Computed values

Q: What does DFT-PBEsol give for AgCu5Sn2 in #6 (+3% equibiaxial strain in (100))?
A: The longest distance from Sn to its first shell of neighbours is 3.105 Å and the strain normal to the (100) plane is -3.413 %.

Task: estimate the r²SCAN+rVV10 result for Sn2Ge2SSe3 in #6 (1.5 GPa).
Answer: longest distance from Sn to its first shell of neighbours 2.750 Å and change in volume -4.535 %

Q: What does rev-vdW-DF2 give for β-SnSe (-0.75% equibiaxial strain in (010))?
A: The longest distance from Sn to its first shell of neighbours is 3.004 Å and the strain normal to the (010) plane is 0.231 %.

Q: What does DFT-PBE give for MgSn5O6 in #8 (uniaxial strain ε = +0.8% along [010])?
A: The longest distance from Sn to its first shell of neighbours is 2.286 Å and the mean transverse strain is -0.099 %.

Q: What does DFT-r2SCAN give for SnGe2Si3N8 in C2 (-1.6% biaxial strain in the (001) plane)?
A: The longest distance from Sn to its first shell of neighbours is 1.981 Å and the strain normal to the (001) plane is 0.996 %.

Task: estimate the DFT-PBEsol result for ε-Ag3Sn in Pmmn (-2.4% biaxial strain in the (001) plane).
Answer: longest distance from Sn to its first shell of neighbours 3.036 Å and strain normal to the (001) plane 3.345 %

Q: What does DFT-PBE give for Ag4In2SnSb in #25 (3 GPa)?
A: The longest distance from Sn to its first shell of neighbours is 3.276 Å and the change in volume is -4.760 %.

Task: estimate the DFT-PBEsol result for Ag5NiSn2 in #6 (-0.5% equibiaxial strain in (100)).
Answer: longest distance from Sn to its first shell of neighbours 3.061 Å and strain normal to the (100) plane 0.648 %

Q: What does DFT-r2SCAN give for SnPb2SiGe4 in Amm2 (+0.75% biaxial strain in the (010) plane)?
A: The longest distance from Sn to its first shell of neighbours is 2.667 Å and the strain normal to the (010) plane is -0.390 %.

Q: What does rev-vdW-DF2 give for ZnSn2GeO4 in #8 (8 GPa)?
A: The longest distance from Sn to its first shell of neighbours is 2.310 Å and the change in volume is -11.96 %.

Task: estimate the DFT-PBEsol result for Ag2NiSn in #6 (+0.75% equibiaxial strain in (001)).
Answer: longest distance from Sn to its first shell of neighbours 3.045 Å and strain normal to the (001) plane -0.894 %

Q: What does DFT-r2SCAN give for SnWO5 in #9 (uniaxial strain ε = -1% along [010])?
A: The longest distance from Sn to its first shell of neighbours is 2.241 Å and the mean transverse strain is 0.267 %.

Q: What does DFT-r2SCAN give for Sn3SeTe2 in #12 (uniaxial strain ε = +1.6% along [010])?
A: The longest distance from Sn to its first shell of neighbours is 3.223 Å and the mean transverse strain is -0.463 %.

Task: estimate the DFT-r2SCAN result for Sn2CSi5 in #35 (3 GPa).
Answer: longest distance from Sn to its first shell of neighbours 2.522 Å and change in volume -3.057 %

Task: estimate the DFT-r2SCAN result for SnGe in #53 (+0.5% equibiaxial strain in (001)).
Answer: longest distance from Sn to its first shell of neighbours 2.829 Å and strain normal to the (001) plane -0.426 %

Task: estimate the DFT (LDA) result for Sn2GeSi in #25 (-0.5% equibiaxial strain in (001)).
Answer: longest distance from Sn to its first shell of neighbours 2.733 Å and strain normal to the (001) plane 0.459 %